[B3LYP-D4/C-PCM] first intermediate in the aqueous cleavage of the Si-O bond of Si(OH)2F-OH by HF, 3 further explicit waters, etchant at 1 mol/L, associative path; at this point: adduct: Si-O distance (bond to the leaving group) = 1.685 Å